DFT results

| Compound | System | Functional | Remark | Result |
|---|---|---|---|---|
| the gas-phase reaction BH(NMe2)2 → B(NMe2)2 + H | - | CCSD(T)//PBE0-D3(BJ) | not checked against measurements | BDE at 298 K 442.7 kJ/mol |
| parallel bilayer of HfS2 on ZrS2 midway between AbC AbC and AbC BcA stacking | stacking written from the bottom layer up, anion sites capitalized, lattice mismatch fully accommodated by strain | LDA | not checked against measurements | stacking energy relative to AbC AbC 32.36 meV per unit cell; interlayer separation measured between the facing planes of atoms 2.956 Å; electrostatic potential step Δφ across the slab (vacuum above minus below) 34.0 mV |